compound	space group	system	method	result
NbOClBr2	C2	-1.6% uniaxial strain along [100]	r2SCAN+D3(BJ)-ATM	volume 25.2 Å³ per atom
Cu2MnZrTe4	Fmm2	-	DFT-r2SCAN	B_0 50 GPa